Computed values

the aqueous cleavage of the Al-Sb bond of Al(OH)2(H2O)-SbH2 (a cluster model of AlSb) by HF (3 further explicit waters, etchant at 1 mol/L, a path on which the metal first binds the new group) was studied in ωB97M-V/SMD//B3LYP-D4 (remark: this method missed its lab check; includes the metal's uptake of water; the metal may hold too few waters), where its Gibbs free energy of the product complex relative to the separated reactants at 25 °C equals -116.4 kJ/mol.

Within RPBE//rev-vdW-DF2, the reaction MoI* + H* → Mo* + HI* on Si-terminated hexagonal MoSi2(10-11) is found to have an activation energy E_a (reference: reactants adsorbed separately) of 2.35 eV.

Within r2SCAN meta-GGA, interstitially incorporated Pd in amorphous Ti42C17N41 (largest-void insertion with ionic relaxation, mean of the per-site values) (remark: not checked against measurements; a learned potential made the glass; the glass settled further at some sites) is found to have an insertion energy relative to bulk Pd of 0.40 eV.

Within r²SCAN-D4//ωB97X-D3(BJ), the product-side complex on the gas-phase ligand-exchange pathway from Al(CH3)2Cl + Al(C2H5)3 to Al(C2H5)(CH3)2 + Al(C2H5)2Cl (spin singlet) (remark: not checked against measurements) is found to have an enthalpy at 298 K with respect to the infinitely separated reactants of -109.6 kJ/mol.

Within PBE0-D4//rev-vdW-DF2, solid Al(C19H36N3)Cl2 (C19H36N3 has SMILES CC(C)N(C(=NC1CCCCC1)[N-]C1CCCCC1)C(C)C) (C2/c phase, molecular solid, 2 formula units in each primitive cell) (remark: the same calculation in rev-vdW-DF2 missed its lab check on differences between like compounds) is found to have a static-lattice sublimation energy of 134.4 kJ/mol, a Δ_subH at 298 K (approximated by static Δ_subE − 2RT) of 129.5 kJ/mol and a van der Waals (D4) contribution to the static-lattice sublimation energy of 132.6 kJ/mol.

The removal of one surface atom as H2O(g) on hydroxylated monoclinic HfO2 (001) surface with 7.6 bridging OH/nm², after uptake of 1.9 HCl/nm² (A = 1.05 nm² per surface cell) was studied in r²SCAN+rVV10 (remark: not checked against measurements; an upper bound), where its energy cost of removal at the easiest site found, with any ligands abstracted from the surface equals 1.98 eV.

A Zn atom (with a share of the trapped electrons; neighbours O at 1.96, 2.02 and 2.13 Å; nearest metal Zn at 2.54 Å; 1.44 Å from the defect) at an O vacancy (charge 0; the missing O was bonded to 1 In and 3 Zn; nearest metals Zn at 1.4 Å, Zn at 1.8 Å, In at 2.0 Å, Zn at 2.5 Å and Zn at 3.1 Å) in amorphous In-Zn oxide (In:Zn = 1:3) was studied in r2SCAN meta-GGA (remark: such values missed their lab check; a learned potential made the glass; the structure isn't a minimum in HSE06), where its ⁶⁷Zn NQCC (C_Q) equals 14.3 MHz and its EFG asymmetry parameter η equals 0.78.

Within RPBE, pseudomorphic Pt on Au(110) (remark: the same calculation in r2SCAN+rVV10 missed its lab check on wetting; two layers have merged into one denser, buckled layer; includes a change of the substrate itself) is found to have a film growth energy per atom for monolayer 2, referenced to the relaxed bulk metal of -0.01 eV.

An In atom (neighbours O at 2.13, 2.16, 2.17, 2.17 and 2.26 Å; nearest metal Zn at 2.91 Å; 2.03 Å from the defect) at an O vacancy (charge +1; the missing O was bonded to 1 In and 2 Ga; nearest metals Ga at 1.8 Å, In at 2.0 Å, Ga at 2.2 Å, Zn at 3.4 Å and In at 3.6 Å) in amorphous In-Ga-Zn-O (In:Ga:Zn = 2:1:1) was studied in HSE06 on r²SCAN geometries (remark: not checked against measurements; a learned potential made the glass; this method's Ga and In couplings were 30 to 70% too small in two measured radicals; the isotropic part lacks core polarization; this form is never the stable one in HSE06), where its ¹¹⁵In isotropic hyperfine coupling constant equals 845 MHz, its ¹¹⁵In HFCC (smallest-magnitude principal component) equals 803 MHz, its ¹¹⁵In hyperfine coupling tensor principal component (intermediate in magnitude) equals 810 MHz and its largest-magnitude principal value of the ¹¹⁵In hyperfine tensor equals 921 MHz.

Within HSE06 hybrid DFT, a Ge self-interstitial (Ge_i) in zinc-blende SiGe (an ordered alloy, charge +1, spin 1/2, about Cs symmetry, nucleus: Si with 4 Ge at 2.40 to 2.51 Å and 1 Si at 2.44 Å, 2.44 Å from the atom with the most spin, mean of 2 alike) (remark: this charge is never the stable one; the isotropic part lacks core polarization) is found to have a ²⁹Si principal hyperfine coupling constant (smallest in magnitude) of -41.3 MHz, a ²⁹Si A-tensor principal component of second-largest magnitude of -42.2 MHz and a ²⁹Si A-tensor eigenvalue of greatest magnitude of -48.1 MHz.

Within r²SCAN+rVV10, a 2-atom Mo cluster on 4H-SiC(0001), with one H on each top Si atom (lowest form found, including any reaction with the surface) (remark: it reacts with the surface, and a lower structure may well be missing) is found to have a smallest Mo-Mo separation within the cluster of 2.10 Å, a shortest distance to a surface H atom of 1.73 Å, a Bader net charge on the supported cluster (positive = electron-deficient) of 1.25 e, a Σm_Hirshfeld over the cluster atoms (spin only) of 0.0 Bohr magnetons and a cluster/support interaction energy with the isolated cluster kept at its adsorbed geometry (positive for attraction) of 2.78 eV.

the aqueous cleavage of the Si-O bond of SiH(OH)2-OSiH3 (a cluster model of hydrogen silsesquioxane) by OH⁻ (3 further explicit waters, etchant at 1 mol/L, associative path) was studied in ωB97M-V/C-PCM//B3LYP-D4 (remark: this method missed its lab check; the change with temperature is unreliable), where its per-bond log10 TST rate (rate in s⁻¹) for 1 M etchant at T = 80 °C equals 6.4.

the gas-phase reaction Mg(OMe)2 → Mg(OMe) + OMe was studied in a collision-limit estimate on CCSD(T)//PBE0-D3(BJ) (remark: not checked against measurements), where its log10 of an upper bound on the high-pressure rate constant in s⁻¹ at 200 °C equals -26.0, its log10 of an upper bound on the high-pressure rate constant in s⁻¹ at 300 °C equals -18.2 and its log10 of an upper bound on the high-pressure rate constant in s⁻¹ at 400 °C equals -12.8.

Within r²SCAN + T-matrix and Boltzmann transport, Ge on B's site in BN [F-43m] (charge +1, no free-carrier scattering, 1e20 defects/cm³) (remark: this method missed its lab check on dopants that give free carriers; the defect's scattering is probably a little low) is found to have a κ_lat(200 K) of 511 W/mK, a κ_lat(400 K) of 309 W/mK and a κ_lat(600 K) of 262 W/mK.

Within harmonic transition-state theory on r²SCAN+rVV10//rev-vdW-DF2, the dissociation step AlH(N(CH3)2)(ad) → AlH(ad) + N(CH3)2(ad) on the W(110) slab (remark: the same calculation in rev-vdW-DF2 missed its lab check on barriers) is found to have a log10 k_fwd (s⁻¹) at 200 °C of 6.0, a log10 k_fwd (s⁻¹) at 300 °C of 7.3, a log10 k_fwd (s⁻¹) at 400 °C of 8.3 and a log10 k_b (s⁻¹ per site, unit coverages) at 300 °C of 6.3.

Within RPBE//rev-vdW-DF2, CHCH2CH2C* dissociation to CCH2CH2C* + H* at the (0001) surface of ruthenium (remark: not checked against measurements) is found to have a reaction energy with each species adsorbed separately of -0.43 eV.

Within r2SCAN meta-GGA, cation–anion codoped Pca2₁ ZrO2 (Ta on 12.5% of cation sites, N on 6.25% of anion sites) (zero stress, one Zr28Ta4O60N4 special quasirandom structure (SQS)) (remark: not checked against measurements) is found to have a bulk modulus (Voigt–Reuss–Hill average) of 208 GPa and a VRH shear modulus of 108 GPa.

The reaction H2Se(g) → SeH* + H* (dissociative adsorption) at the two atoms of one dimer (bare Si and bare Si) on clean (001) surface of silicon with 2×1 periodicity (lateral cell area of 2.36 nm²) was studied in rev-vdW-DF2//r²SCAN+rVV10 (remark: not checked against measurements), where its reaction energy relative to the separated reactants equals -2.51 eV.

Within r²SCAN ΔSCF on r²SCAN+rVV10 geometries, an N atom (in a molecule with no bond to the surface; bonded to C and N; accepting an H bond from O) of intact adsorbed 1,2,4-triazole on amorphous SiO2 with 4.1 OH per nm² (coverage 0.69 per nm²) (remark: its lab check passed, but had no case like this; one small patch, and a learned potential made the glass; the surface is metastable, as it has a lower form) is found to have a N 1s BE (vs. E_vac of the adsorbate-free surface, one-point calibration to experiment) of 405.99 eV.

a free-standing (101) film of 7 cation layers cut from non-polar orthorhombic (Pbcn) Hf0.5Zr0.5O2 (indexed on a 4.9 × 5.7 × 5.2 Å cell, Hf and Zr in alternate planes, bare) was studied in r²SCAN+rVV10 (remark: not checked against measurements), where its interlayer spacing between cation layers 1 and 2 (numbered from the surface, averaged over both faces) equals 1.244 Å, its interlayer spacing between cation layers 2 and 3 (numbered from the surface, averaged over both faces) equals 2.062 Å and its interlayer spacing between cation layers 3 and 4 (numbered from the surface, averaged over both faces) equals 1.740 Å.

Within LAK on r²SCAN geometries, an H atom (of a hydroxyl; nearest O at 0.967 and 2.46 Å; its O has Ga at 1.98 Å (which has 5 O), Zn at 2.04 Å (5 O), Ga at 2.26 Å (5 O)) at interstitial H (charge +1; as a hydroxyl; nearest metals Zn at 2.4 Å, Ga at 2.6 Å, Ga at 2.6 Å, In at 3.1 Å and Zn at 3.2 Å) in amorphous InGaZnO4 of low density (5.53 g/cm³) (remark: such values missed their lab check, which had only other elements; a learned potential made the glass) is found to have a ²H C_Q of 0.298 MHz and an EFG asymmetry parameter η of 0.03.

Within DFT-LDA, a parallel bilayer of WS2 sliding from AbA BcB to AbA CaC stacking (at -4% biaxial strain, sites lettered from the bottom, anions in capitals) (remark: the same calculation in r2SCAN+rVV10 missed its lab check) is found to have a width of a shear stacking boundary according to the Frenkel-Kontorova model of 4.68 nm.

AlN [#186] (wurtzite-type, stretched along [10-11] with transverse and shear stresses relaxed to zero) was studied in RPBE, where its true axial stress σ_t under 15% tensile strain equals 35.7 GPa, its true axial stress σ_t under 17.5% tensile strain equals 38.8 GPa, its true axial stress σ_t under 19% tensile strain equals 39.3 GPa, its true axial stress σ_t under 19.7% tensile strain equals 39.3 GPa, its true axial stress σ_t under 20% tensile strain equals 39.1 GPa and its true axial stress σ_t under 20.6% tensile strain equals 38.4 GPa.

Within B2GP-PLYP-D3(BJ)//ωB97X-D3(BJ), the gas-phase dissociative ionization e⁻ + MoCpH(CO)3 → MoCp(CO)3 + H⁺ + 2 e⁻ (remark: not checked against measurements) is found to have a 0 K thermochemical threshold energy of 16.39 eV.

the reaction AlH3(N(CH3)3)* → AlH3* + N(CH3)3* on Al-terminated θ-CuAl2(001) precovered with 2.2 acac per nm² (1.83 nm² cell, acac: acetylacetonate) was studied in harmonic transition-state theory on r²SCAN+rVV10//rev-vdW-DF2 (remark: the same calculation in rev-vdW-DF2 missed its lab check on clean surfaces' barriers; the surface itself rearranges; the layer rearranges into a higher form than its reference, and a lower one may exist; the layer has a lower arrangement that the search missed; only an estimate, as no saddle converged; may be too fast, as any rise to the separated fragments isn't counted), where its log10 k_fwd (s⁻¹) at 200 °C equals 1.6, its log10 k_fwd (s⁻¹) at 300 °C equals 3.8 and its log10 k_fwd (s⁻¹) at 400 °C equals 5.3.

Within r²SCAN+rVV10//rev-vdW-DF2, Si2H6* → 2 SiH3* on Br-precovered Mo(110) (3.6 Br/nm²) (lateral cell area: 1.12 nm²) (remark: the same calculation in rev-vdW-DF2 missed its lab check on clean surfaces' barriers; it may split as it lands; only an estimate, as no saddle converged; further bonds break past the saddle; the top lies below the separated reactants or products) is found to have an intrinsic activation energy of the surface step, from the adsorbed reactant of -0.10 eV.

Within LAK, Ga2Mg [#194] (r²SCAN geometry) is found to have a v_F (Fermi-surface average) of 9.40 ×10⁵ m/s.

tetragonal P42/nmc Hf0.5Zr0.5O2 with Sc substituting 6.25% of the cation sites and charge-compensating vacancies on 1.56% of the O sites (ε_xx = ε_yy = 0% referred to the polar phase's (111) plane, this phase's own lowest-energy orientation, one SQS realization, Hf15Zr15Sc2O63) was studied in r²SCAN+rVV10, where its effective coordination number of O equals 3.4 and its average bond length of O equals 2.146 Å.

the breaking of the silicon–oxygen bond of Si(OH)3–OB(OH)2, a molecular model of borosilicate glass, by solvent water with the aid of H3PO4 (microsolvated by 3 extra waters, 1 mol/L etchant, associative route) was studied in r²SCAN-D4/SMD//B3LYP-D4 (remark: this method missed its lab check), where its Gibbs free energy of the product complex relative to the separated reactants at 25 °C equals 15.2 kJ/mol.

Within B2GP-PLYP-D3(BJ)//ωB97X-D3(BJ), dissociative ionization of gas-phase NFBr2 by electron impact to give NFBr⁺ + Br + 2e⁻ (remark: not checked against measurements) is found to have a 0 K thermochemical threshold energy of 11.46 eV.

gaseous GaMe2(CH2SiMe3) (name: dimethyl(trimethylsilylmethyl)gallium) was studied in r²SCAN-D4//ωB97X-D3(BJ) (remark: not checked against measurements; the ion is at best metastable), where its electron affinity (adiabatic) equals 0.10 eV and its anion VDE equals 0.87 eV.

the reaction CH2CHCCH2* → CH2CHCCH* + H* on Ir(211) was studied in rev-vdW-DF2 (remark: not checked against measurements), where its reaction energy with each species adsorbed separately equals -0.49 eV.